DFT results

formula, symmetry, case, method, remark, result, measured
hexagonal Cl2HLa, P6_3/mmc, -, rev-vdW-DF2, -, atomic volume 23 Å^3/atom, -
tetragonal BLi3N2, P4_2/mnm, "gap: HSE06, wavelength: 589, thickness: 500", "an independent-particle absorption spectrum (r²SCAN, shifted to HSE06's gap)", -, computed optical absorption edge minus bandgap 0.57 eV; index of refraction at 589 nm 1.96; 589 nm birefringence 0.119, -
orthorhombic I3LiSn, Cmc2_1, -, HSE06+D3, -, highest Γ-point phonon frequency without LO–TO splitting (HSE06) 242 cm-1; fraction of the total IR intensity in the strongest line (HSE06) 22 %; IR intensity of the strongest mode (HSE06) 257 km/mol per formula unit; total IR intensity per unit volume (HSE06) 6.87 km/mol per Å³, -
orthorhombic CeCs2O3, Cmc2_1, -, "HSE06, with a core hole", -, largest O 1s core-level shift between sites in HSE06 0.12 eV, -
CaAg2Al, Pnma, -, r²SCAN, -, ΔE_f -0.3 eV per atom, -
SrY2F8, C2/m, (130) surface, r²SCAN, -, surface energy γ 0.6 J m⁻², -
LuMnSi, Pnma, -, r²SCAN, -, total magnetic moment per atom 0.0 Bohr magnetons per atom, -
tetragonal Ag2HgO2(210) surface, P4_32_12, -, r²SCAN, -, IP 5.5 eV, -
monoclinic Mn7Zr6, C2/m, -, r²SCAN+rVV10, -, volumetric mass density 6.76 g/cm³; energy above the lowest-energy combination of other phases 37 meV atom⁻¹; E_coh 4.73 eV per atom; electronic DOS g(E_F) 0.84 per eV per atom, -
Tb7MnBr12, R-3, -, r²SCAN, 4f moments left out, largest atomic magnetic moment 2.86 Bohr magnetons; saturation magnetization 0.00 T; energy of the lowest non-ferromagnetic order relative to the ferromagnetic state -5 meV per magnetic atom, -
monoclinic Nb3S3Se, P2_1/m, -, r²SCAN+rVV10, -, volumetric mass density 5.46 g/cm³; energy above the lowest-energy combination of other phases -3 meV atom⁻¹; E_coh 5.83 eV per atom; electronic DOS g(E_F) 0.42 per eV per atom, -
tetragonal Ga3NiRh2, P4/mmm, -, r²SCAN, -, atomic volume 13 Å^3/atom, -
tetragonal CaO9Sr2Ti3, P4/mmm, -, HSE, -, total magnetic moment per atom 0.0 Bohr magnetons per atom, -
tetragonal AgInTe4Zn2, I-42m, -, "MPB, on r²SCAN with the gap of HSE06", -, short-wavelength limit of anomalous group-velocity dispersion in a waveguide 1035 nm, -
YRu2CP, Cmcm, -, r²SCAN, -, atomic volume 15 Å^3/atom, -
orthorhombic CoO6Y3, Cmc2_1, -, derived from displacements and Berry phases for the dielectric response (r²SCAN), -, average polar-mode frequency ⟨ω⟩ 254 cm-1, -
trigonal GeO6TeZn, P312, -, an optimally tuned hybrid (PBE-based), -, tuned short-range Fock exchange fraction α 25.8 %; spread of the WF selected for tuning 0.84 Å², -
orthorhombic B3Ge2Ni8, Pmmn, -, r²SCAN+rVV10, -, compression modulus 225 GPa, -
tetragonal CuFSrTe(102) surface, P4/nmm, -, r²SCAN+rVV10, -, surface energy γ 0.5 J m⁻², -
tetragonal In3IrSc4, P4/mmm, -, r²SCAN, the magnetic order is undecided, largest atomic magnetic moment 0.40 Bohr magnetons; saturation magnetization 0.00 T; absolute DOS spin polarization at E_F 0.00 %; energy of the lowest non-ferromagnetic order relative to the ferromagnetic state -2 meV per magnetic atom, -
Cu3SiO5, C2/m, -, r²SCAN+U, -, compression modulus 123 GPa, -
paraelectric Bi2Nb2O9Sr, -, -, HSE, -, computed band gap E_g 2.9 eV, "Bi2Nb2O9Sr (orthorhombic, Cmc21): band gap 3.43 eV"
monoclinic Cu2K2S4Th, C2/m, -, r²SCAN, -, r2SCAN electronic dielectric constant 5.33, -
rhombohedral Nb3Ta4, R-3m, -, r²SCAN+D4, -, volumetric mass density 13.25 g/cm³; energy above the lowest-energy combination of other phases 8 meV atom⁻¹; electronic DOS g(E_F) 1.26 per eV per atom, -
orthorhombic Ba2InTe5Y, Cmc2_1, -, phonons at Γ and the response to a field (r²SCAN), -, static dielectric constant ε_s (AMSET input) 14.3; effective polar phonon energy 16 meV, -
GaPSe2S2, P21/c, temperature: 300, "Boltzmann equation in PET-MAD, on a structure that the potential relaxed and DFT didn't", -, "ratio of coherences' conductivity κ_C to total lattice thermal conductivity at 300 K (Boltzmann equation, machine-learned force field) 7.13 %; relative contribution of four-phonon processes to the scattering of heat-carrying modes at 300 K, from the Boltzmann transport equation with a machine-learned potential 11.8 %; phonon mean free path at 50% cumulative lattice thermal conductivity at 300 K (BTE, machine-learning potential) 19.1 nm; BTE-calculated a-axis lattice thermal conductivity κ_L at T = 300 K using a machine learning potential (MLP) 1.69 W m-1 K-1; κ_L along b at 300 K (BTE, MLIP) 1.06 W m-1 K-1; lattice thermal conductivity along the c axis at 300 K (BTE, MLIP) 3.09 W m-1 K-1", -
monazite-type LaAsO4, P21/c, -, Boltzmann equation in r²SCAN, -, "relative coherence contribution to the lattice thermal conductivity at 300 K (BTE, r2SCAN) 13.82 %; κ_L,max/κ_L,min at 300 K (r2SCAN, BTE) 1.30; lattice thermal conductivity along the least conductive direction at 300 K (BTE, r2SCAN) 2.39 W m-1 K-1; mean phonon Γ/ω (r2SCAN, 300 K) 2.3 %; lattice thermal conductivity (κ_xx + κ_yy + κ_zz)/3 at 300 K in r2SCAN 2.67 W m-1 K-1", -
monoclinic Ga2La4O9, P2_1/c, -, HSE, -, computed lowest direct bandgap 5.33 eV, -
trigonal Ba5Nb4O15, P-3m1, -, DD-r²SCANH with spin-orbit coupling, -, E_g^dir − E_g (DD-r2SCANH) 0.02 eV, -
Sr2MnTeO6, P21/c, -, r²SCAN, -, frequency of the highest optical mode at q = 0 neglecting LO–TO splitting 686 cm-1; relative contribution of the strongest band to the total infrared intensity 12 %; integrated intensity of the strongest infrared band 785 km/mol per formula unit; total integrated infrared absorption intensity per unit volume 50.07 km/mol per Å³, -
Ba3ZnNb2O9, P-3m1, -, r²SCAN, -, computed lowest direct bandgap 3.57 eV, -
tetragonal Ag2CdSiTe4, I-42m, -, r²SCAN, -, ΔE_f -0.2 eV per atom, -